First-principles data

- In₂SnN [P6₃/mmc, hexagonal]: PBEsol formation energy 0.21 eV per atom
- Co3Zn2Sn [P-3m1]: RPA@r2SCAN (remark: doubtful: it includes the strain energy of another functional's geometry) formation energy 0.01 eV per atom
- Hg₂Be₃Se₅ [R3m, rhombohedral]: SevenNet-0 (machine-learned potential) formation energy -0.45 eV per atom
- full-Heusler ZrCo2Ga [Fm-3m]: PBEsol formation energy -0.45 eV per atom
- Mo₃ReS₈ [P6̄m2, hexagonal]: rev-vdW-DF2 formation energy -0.87 eV per atom
- Mg₃CdSnO₆ [R3m, rhombohedral]: LDA (remark: doubtful: it includes the strain energy of another functional's geometry) formation energy -2.09 eV per atom
- Zr₄AuAsO₂ [P6̄m2, hexagonal]: LAK (remark: doubtful: it includes the strain energy of another functional's geometry) formation energy -1.59 eV per atom
- Na₂SrSiSe₄ [I4̄2m, tetragonal]: PBEsol formation energy -1.11 eV per atom
- GePbC [P3̄m1, trigonal]: r2SCAN+rVV10 formation energy 0.82 eV per atom
- Hf₅C₄As [Immm, orthorhombic]: r2SCAN+D3(BJ)-ATM formation energy -1.00 eV per atom
- MgCd₃S₄ [P2₁/m, monoclinic]: PBEsol formation energy -0.76 eV per atom
- HfPdMn [I4mm, tetragonal]: BEEF-vdW (remark: not the ground state) formation energy -0.34 eV per atom